First-principles data

Crystal & Space group & Theory & Remark & Result \\
\hline
Na$_2$K$_2$SiCN$_4$ & Cm & r2SCAN+D4 & doubtful & hole mass (harmonic mean over directions) 3.960 m_e \\
MgSc2HfO6 & R-3 & PBEsol & doubtful & hole mass (harmonic mean over directions) 2.813 m_e \\
Ga5Al3Sb4As4 & Amm2 & TM & - & hole mass (harmonic mean over directions) 0.115 m_e \\
Al$_4$SeS$_3$H$_4$ & P1 & optB88-vdW & doubtful: the cell isn't fully relaxed & hole mass (harmonic mean over directions) 2.491 m_e; energy of mixing from AlSeH and AlSH in the P1 structure 4.269 meV/atom \\
Y$_2$MgSiO$_6$ & I4/m & WC & doubtful & hole mass (harmonic mean over directions) 2.447 m_e \\
CuCdCsSe$_2$ & Cmme & r2SCAN & - & hole mass (harmonic mean over directions) 1.228 m_e \\
PbB2ZrS6 & R-3 & PBEsol & - & hole mass (harmonic mean over directions) 0.582 m_e; shear modulus (Hill average) 20.92 GPa; Young's modulus (Hill average) 55.94 GPa; elastic constant C11 113.3 GPa; elastic constant C12 52.41 GPa; elastic constant C13 44.91 GPa \\
Ca$_2$Sr$_2$I$_3$Br$_5$ & Cm & HLE17 & - & hole mass (harmonic mean over directions) 1.342 m_e \\
LuMgNS & P4/mmm & LAK & - & hole mass (harmonic mean over directions) 0.366 m_e \\
ZnCd$_2$Mg$_2$Se$_5$ & Imm2 & HLE17 & - & hole mass (harmonic mean over directions) 0.576 m_e \\
HfCd$_3$Mg$_3$O$_8$ & C2/m & PBEsol & doubtful & hole mass (harmonic mean over directions) 0.742 m_e \\
MgCdZn2O4 & R3m & PBEsol & - & hole mass (harmonic mean over directions) 0.527 m_e \\
InB$_5$P$_6$ & R3 & LDA & - & hole mass (harmonic mean over directions) 0.365 m_e \\
Pb$_2$Cs$_2$Cl$_5$Br & Amm2 & r2SCAN & - & hole mass (harmonic mean over directions) 0.272 m_e \\
CaSr$_2$Te$_3$ & P$\bar{3}$m1 & HLE17 & - & hole mass (harmonic mean over directions) 0.453 m_e \\
FeInLa$_2$O$_6$ & R$\bar{3}$ & r2SCAN+rVV10 & not the ground state; doubtful & hole mass (harmonic mean over directions) 1.010 m_e \\
Rh$_2$Hf$_2$AsP & P$\bar{4}$m2 & optB88-vdW & - & hole mass (harmonic mean over directions) 0.235 m_e; shear modulus (Hill average) 53.86 GPa; Young's modulus (Hill average) 145.0 GPa; elastic constant C11 237.1 GPa; elastic constant C12 102.4 GPa \\
Al$_3$AsSb$_2$ & P3m1 & r2SCAN & - & hole mass (harmonic mean over directions) 0.219 m_e \\
LaInSe3 & P21/m & rev-vdW-DF2 & - & hole mass (harmonic mean over directions) 0.764 m_e \\
ZrMg$_2$GeN$_4$ & Pmn2$_1$ & LDA & doubtful & hole mass (harmonic mean over directions) 2.706 m_e \\
Pb$_4$SnS$_2$Te$_3$ & Cm & r2SCAN & doubtful & hole mass (harmonic mean over directions) 0.172 m_e \\
ScSn3C3N & Pm & r2SCAN & - & hole mass (harmonic mean over directions) 0.331 m_e \\
Ag$_2$BaSiS$_2$Te$_2$ & C2 & r2SCAN-L & - & hole mass (harmonic mean over directions) 0.517 m_e \\
NiPt$_3$Ti$_4$Ge$_4$ & R3m & PBEsol & - & hole mass (harmonic mean over directions) 0.799 m_e; shear modulus (Hill average) 67.85 GPa; Young's modulus (Hill average) 178.9 GPa; elastic constant C11 262.7 GPa; elastic constant C12 119.9 GPa \\
Hf$_2$N$_2$AtBr & C2/c & vdW-DF2 & - & hole mass (harmonic mean over directions) 0.488 m_e; energy of mixing from HfNAt and HfNBr in the Pmmn structure -7.817 meV/atom \\
CaLi$_4$N$_2$ & I4$_1$/amd & PBEsol+D3 & - & hole mass (harmonic mean over directions) 3.304 m_e \\
In$_2$BP$_3$ & I$\bar{4}$m2 & PBEsol & doubtful: the gap is so narrow that the bands may be inverted & hole mass (harmonic mean over directions) 0.146 m_e \\
TaScSr$_2$O$_6$ & I4/m & r2SCAN & doubtful & hole mass (harmonic mean over directions) 2.093 m_e \\
LiLaCaS$_3$ & C2/m & PBEsol & - & hole mass (harmonic mean over directions) 1.382 m_e; shear modulus (Hill average) 26.07 GPa; Young's modulus (Hill average) 66.94 GPa; Poisson's ratio (Hill average) 0.284; longitudinal speed of sound in a polycrystal 4.976 km/s \\
Na$_5$CsH$_4$F$_2$ & Cmmm & PBEsol & - & hole mass (harmonic mean over directions) 0.986 m_e; highest zone-centre vibration of the computed cell 1019 cm⁻¹ \\
RbHI2 & C2/c & rVV10 & - & hole mass (harmonic mean over directions) 0.752 m_e; shear modulus (Hill average) 3.12 GPa; Young's modulus (Hill average) 8.48 GPa; Poisson's ratio (Hill average) 0.358; longitudinal speed of sound in a polycrystal 2.000 km/s \\
Bi$_4$P$_2$Se$_3$S & Cm & r2SCAN & - & hole mass (harmonic mean over directions) 0.301 m_e; highest zone-centre vibration of the computed cell 439.9 cm⁻¹ \\